Calculated properties

Fe2Pt (I41/amd), (001) surface / DFT (r2SCAN) / work function φ 4.61 eV
GeSiSe3 (C2/m, monoclinic) / hybrid DFT (HSE06) / volume 27.9 Å3/atom
aluminum arsenate (AlAsO4) (P3_121, trigonal) / HSE06 with spin-orbit coupling where it matters, over all directions / electron effective mass 0.50 m₀
sodium magnesium chloride Na6MgCl8 (Fm-3m, cubic) / hybrid DFT (HSE06) / computed bandgap energy 6.74 eV
erbium tin iodide Er2SnI2 (R-3m, rhombohedral) / r2SCAN+rVV10 (remark: 4f levels left out) / computed bandgap energy 0.13 eV
TaN (P63/mmc), (10-11) surface / DFT (r2SCAN) / work function φ 3.70 eV [expt.: TaN (phase not stated): work function 4.3 eV (film, approximate, gate metal)]
zirconium gallium carbide Zr4GaC3 (P6_3/mmc, hexagonal) / DFT (r2SCAN) / modulus of elasticity in shear 125 GPa / Young's modulus of elasticity 301 GPa
lithium lanthanum molybdenum oxide LiLa2MoO6 (P2_1/c, monoclinic) / r2SCAN+U / computed smallest direct gap 1.33 eV
ZnAu2F8 (P21/c) / hybrid DFT (HSE06) / computed bandgap energy 3.92 eV
ZrIr (Cmcm), (131) surface / BEEF-vdW, on RPBE's structures / E_ads(H) from BEEF-vdW -0.73 eV
Ag2CdZn3Ga2S8 (P1, triclinic) / r2SCAN+rVV10 / net spin moment 0.00 μB/atom
Pd2AuBi (Pmma) / r2SCAN+rVV10 / volume 18.0 Å3/atom
Cd5TeS4 (I-4m2) / r2SCAN+rVV10 / hydrogenic donor binding energy 20.8 meV / effective Bohr radius of a hydrogenic donor 36.1 angstrom / total (electronic + ionic) dielectric constant ε0 for screening of a point charge 9.6
TaNb2C2 (R-3m), (01-18) surface / DFT (r2SCAN) / surface energy per unit area 2.39 J m⁻²
terbium nickel germanide TbNiGe3 (Cmmm, orthorhombic) / DFT (r2SCAN) / mass per unit volume 8.09 g/cm3 / E_compound − E_competing phases -11 meV per atom / electronic density of states at the Fermi level N(EF) 0.25 per eV per atom
Fe2Pt3Al (Cmmm) / DFT (r2SCAN) / volume 14.1 Å3/atom
lutetium magnesium selenide Lu2MgSe4 (Fd-3m, cubic) / DFT (r2SCAN) / ΔHf -1.93 eV atom⁻¹
VOCl (Pmmn) / DFT (r2SCAN) / interlayer sliding barrier 1.49 meV/Å^2 / energy barrier for interlayer sliding at the more resistant gap if two exist 1.49 meV/Å^2
Ho5SbTe5 (C2/m, monoclinic) / hybrid DFT (HSE06) (remark: 4f levels left out) / computed bandgap energy 0.00 eV
Cd4TeSe3 (I-42m, tetragonal) / r2SCAN+rVV10 / net spin moment 0.00 μB/atom
GeSi2Se6 (Fdd2, orthorhombic) / r2SCAN+rVV10 / mass per unit volume 3.97 g/cm3 / E_compound − E_competing phases 9 meV per atom / energy of cohesion 3.75 eV atom⁻¹
Zr4SiAs (P4/mcc, tetragonal), (100) surface plane / DFT (r2SCAN) / work function φ 4.02 eV
barium zinc sulfide BaZnS2 (Pnma, orthorhombic) / r2SCAN+rVV10 / modulus of elasticity in shear 28 GPa / Young's modulus of elasticity 72 GPa
nickel gallium germanide Ni2GaGe3 (C222_1, orthorhombic), H_i defect / DFT (r2SCAN) / interstitial hydrogen binding energy -0.95 eV / volume occupied by a single inserted H atom 7.1 Å^3 / change in total cell magnetisation on addition of one hydrogen atom 0.00 Bohr magnetons